{"compound": "Hf2CrNi9", "space_group": "P4/mmm", "method": "r²SCAN", "volume per atom [A^3/atom]": 12.1}